| Compound | Space group | Functional | Magnetization M [Bohr magnetons per atom] |
|---|---|---|---|
| MgCrF5 | Immm | r2SCAN+U | 0.00 |
| K3Cu2HgF9 | P-3m1 | DFT-r2SCAN | 0.13 |
| CuFeF5 | P-1 | r2SCAN+U | 0.00 |
| CaTcO4 | I41/a | DFT-r2SCAN | 0.00 |
| Cr2Ti3Nb(PO4)6 | P1 | r2SCAN+U | 0.00 |
| Cs2BaNpO6 | Fm-3m | DFT-r2SCAN | 0.10 |
| La4CICl4 | C2/m | r2SCAN+rVV10 | 0.06 |
| Np3P4 | I-43d | DFT-r2SCAN | 1.29 |